Calculated properties

Calculations on B substituting for N in Hf3CN2 [P-3m1] (25% B) with PBEsol yield a DOS within ~0.4 eV of E_F of 0.276 states/eV per atom.

With PBE, we obtain for Au2Cu2InSn [I4mm, #107] (remark: doubtful: it includes the strain energy of another functional's geometry) a formation enthalpy of -0.07 eV/atom.

With LDA, we obtain for GdYN2 [P4/mmm, #123] a DOS within ~0.2 eV of E_F of 0.043 states/eV per atom, a spin polarization near the Fermi level of 54.10 % and a maximum atom-resolved spin moment of 6.892 μ_B.

With PBE, we obtain for a (11-20) slab of CuPt-ordered Ga0.5Al0.5As (slab thickness = 4.0 Å) an ionization energy of 5.40 eV.